Simulation summary

GGA-PBEsol run on BaSiF6 (space group Fm-3m) finished: bulk modulus B = 50 GPa
BEEF-vdW run on SrPt₂Ag₃ (space group P6/mmm) finished: bulk modulus B = 80 GPa
PET-OMat-S (machine-learned potential) run on Cs₂Ac₂Se₃S (space group Pm) finished: bulk modulus B = 29 GPa
GGA-PBEsol run on MnNi2CuN (space group P4/mmm) (remark: not the ground state) finished: bulk modulus B = 171 GPa